DFT results

[r2SCAN, for the best-conducting or the mean polarisation] MgS3Zr2 (P-3m1, trigonal) (remark: above a zero of ε1 at 2.98 eV that is too damped to count): Epl of the lowest plasmon mode (best-conducting or average polarization) = 20.06 eV
[PBEsol, for the best-conducting or the mean polarisation] Ir3Li7Lu2 (P4/mmm, tetragonal), wavelength: 633, thickness: 10 (remark: above a zero of ε1 at 4.28 eV that is too damped to count): Epl of the lowest plasmon mode (best-conducting or average polarization) = 11.04 eV
[r2SCAN+rVV10, for the best-conducting or the mean polarisation] Cl6Hg4Nb (P-31m, trigonal): Epl of the lowest plasmon mode (best-conducting or average polarization) = 2.33 eV
[r2SCAN+rVV10, for the best-conducting or the mean polarisation] RbCdIn7 (P4/mmm): Epl of the lowest plasmon mode (best-conducting or average polarization) = 10.38 eV
[r2SCAN, for the best-conducting or the mean polarisation] CuLi2Sn2 (P-3m1, trigonal) (remark: above a zero of ε1 at 1.71 eV that is too damped to count): Epl of the lowest plasmon mode (best-conducting or average polarization) = 13.51 eV
[r2SCAN+rVV10, for the best-conducting or the mean polarisation] BiNaZn (P4/nmm, tetragonal) (remark: above a zero of ε1 at 0.47 eV that is too damped to count): Epl of the lowest plasmon mode (best-conducting or average polarization) = 12.31 eV
[r2SCAN, for the best-conducting or the mean polarisation] ScCo2Al (Fm-3m) (remark: above a zero of ε1 at 1.13 eV that is too damped to count): Epl of the lowest plasmon mode (best-conducting or average polarization) = 16.05 eV
[r2SCAN, for the best-conducting or the mean polarisation] Mg3Sn (I4/mmm, tetragonal): Epl of the lowest plasmon mode (best-conducting or average polarization) = 12.50 eV
[r2SCAN, for the best-conducting or the mean polarisation] Li2Mg2In (R3m): Epl of the lowest plasmon mode (best-conducting or average polarization) = 11.13 eV
[r2SCAN, for the best-conducting or the mean polarisation] CaMg5B4 (P-6m2) (remark: above a zero of ε1 at 4.66 eV that is too damped to count): Epl of the lowest plasmon mode (best-conducting or average polarization) = 14.97 eV
[r2SCAN, for the best-conducting or the mean polarisation] AlGe3Mg2Pt3 (I-4m2, tetragonal): Epl of the lowest plasmon mode (best-conducting or average polarization) = 16.82 eV
[r2SCAN, for the best-conducting or the mean polarisation] YHf3S6 (C2/m): Epl of the lowest plasmon mode (best-conducting or average polarization) = 1.93 eV
[r2SCAN+rVV10, for the best-conducting or the mean polarisation] AgBr4Cs2 (I4/mmm, tetragonal): Epl of the lowest plasmon mode (best-conducting or average polarization) = 1.28 eV
[PBE, for the best-conducting or the mean polarisation] rock-salt SnSb (Fm-3m), wavelength: 633, thickness: 10: Epl of the lowest plasmon mode (best-conducting or average polarization) = 4.61 eV, threshold energy for interband transitions to give ε″ = 1 (most conductive or averaged polarisation) = 0.46 eV
[r2SCAN, for the best-conducting or the mean polarisation] NbTe2Tl (P-6m2, hexagonal), wavelength: 633, thickness: 10: Epl of the lowest plasmon mode (best-conducting or average polarization) = 1.17 eV
[r2SCAN, for the best-conducting or the mean polarisation] Hg3SiTeZr (P4/nmm, tetragonal): Epl of the lowest plasmon mode (best-conducting or average polarization) = 13.46 eV